First-principles data

Formula, Symmetry, Method, Result, experiment
Ag12 Al4 Ge16 Mg13, I-43m, GGA-PBEsol, shear modulus 19 GPa; Young's modulus 52 GPa, -
B3 beryllium sulfide, -, r²SCAN, density 2.35 g/cm³; cohesive energy 4.59 eV/atom, "density = 2.36 g/cm³ (cubic, 298 K), cohesive energy = 200.8 kcal/mol, or 4.354 eV per atom (zincblende)"
Ag1 As2 Ga1 P2 Si2, P-4, r²SCAN, energy above competing phases 32 meV/atom, -
La1 Lu1 O6 V2, P21, r2SCAN+U, bulk modulus 185 GPa, -
Hf1 S1 Se1, P3m1, r2SCAN+D4, shear modulus 23 GPa; Young's modulus 56 GPa, -
Na1 O4 Sc1 Zn2, R-3m, r²SCAN, energy of formation -2.4 eV/atom, -
yttrium zirconate, Ama2, r²SCAN, electronic permittivity by r2SCAN 4.37, -
KSr2As, R-3m, r2SCAN+rVV10, shear modulus 5 GPa; Young's modulus 13 GPa, -